We ran BEEF-vdW on rev-vdW-DF2 geometries on an ordered monolayer of the thiol C6HF5S (R-SH → RS* + ½ H2, R = pentafluorophenyl) on bare Ni(111) (remark: not checked against measurements; a small difference, which magnifies errors; at one density or more, a lower structure may have been missed) and found that its ΔE per added molecule (2.75 → 3.21 molecules/nm², ΔE < 0 favorable) is -2.5 eV.
We ran r2SCAN+rVV10 on rev-vdW-DF2 geometries on an ordered monolayer of the thiol C18H38S (R-SH → RS* + H*, R = octadecyl, H* on a surface anion) on unpassivated (110) face of rutile-structured GeO2 (remark: not checked against measurements; sensitive to the slab's thickness; a small difference, which magnifies errors; at one density or more, not every molecule is bonded to the surface; at one density or more, protons moved, so the layer isn't quite the equation's product) and found that its ΔE per added molecule (3.74 → 4.20 molecules/nm², ΔE < 0 favorable) is -0.4 eV.
When an ordered monolayer of the phosphonic acid C6H7O3P (R-PO(OH)2 → RPO3* + H2, R = phenyl) on clean Ir(111) is calculated with r2SCAN+rVV10 on rev-vdW-DF2 geometries (remark: not checked against measurements; a thicker slab probably binds a little more strongly; a small difference, which magnifies errors), the ΔE per added molecule (3.93 → 4.49 molecules/nm², ΔE < 0 favorable) is -2.0 eV and the ΔE per added molecule (4.49 → 5.24 molecules/nm², ΔE < 0 favorable) is -2.1 eV.
When an ordered monolayer of the phosphonic acid C8H19O3P (R-PO(OH)2 → RPO3H* + H*, R = octyl, H* on a surface anion) on bare tetragonal SrTiO3(001), TiO2-ended is calculated with BEEF-vdW on rev-vdW-DF2 geometries (remark: not checked against measurements; a small difference, which magnifies errors), the ΔE per added molecule (2.20 → 3.30 molecules/nm², ΔE < 0 favorable) is -3.2 eV.
When an ordered monolayer of the phosphonic acid C11H25O4P (R-PO(OH)2 → RPO3H* + ½ H2, R = 11-hydroxyundecyl) on clean Pt(111) is calculated with BEEF-vdW on rev-vdW-DF2 geometries (remark: not checked against measurements; a small difference, which magnifies errors; at one density or more, includes a rearrangement of the surface), the ΔE per added molecule (4.28 → 5.00 molecules/nm², ΔE < 0 favorable) is 0.5 eV.
When an ordered monolayer of the carboxylic acid C7HF5O2 (R-COOH → RCOO* + H*, R = pentafluorophenyl, H* on a surface anion) on unpassivated (110) face of rutile-structured TiO2 is calculated with r2SCAN+rVV10 on rev-vdW-DF2 geometries (remark: not checked against measurements; sensitive to the slab's thickness; a small difference, which magnifies errors), the ΔE per added molecule (2.09 → 2.61 molecules/nm², ΔE < 0 favorable) is -2.0 eV and the ΔE per added molecule (2.61 → 3.49 molecules/nm², ΔE < 0 favorable) is -2.0 eV.
We ran optB88-vdW on rev-vdW-DF2 geometries on an ordered monolayer of the phosphonic acid C6H7O3P (R-PO(OH)2 → RPO3* + H2, R = phenyl) on clean Al(111) (remark: not checked against measurements; a thicker slab binds a little more weakly; a small difference, which magnifies errors) and found that its ΔE per added molecule (3.63 → 4.15 molecules/nm², ΔE < 0 favorable) is -4.0 eV.
When an ordered monolayer of the phosphonic acid C10H6F17O3P (R-PO(OH)2 → RPO3H* + H*, R = 1H,1H,2H,2H-perfluorodecyl, H* on a surface anion) on bare α-Al2O3(1-102) slab is calculated with BEEF-vdW on rev-vdW-DF2 geometries (remark: not checked against measurements; a small difference, which magnifies errors; at one density or more, protons moved, so the layer isn't quite the equation's product), the ΔE per added molecule (2.05 → 2.74 molecules/nm², ΔE < 0 favorable) is -4.5 eV and the ΔE per added molecule (2.74 → 3.08 molecules/nm², ΔE < 0 favorable) is -3.9 eV.